## rhombohedral RbNa2Au3BiSb in R3m
HSE06 results
mixing energy relative to RbNa2Au3Bi2 and RbNa2Au3Sb2 in the R-3m structure: 1.118 meV atom⁻¹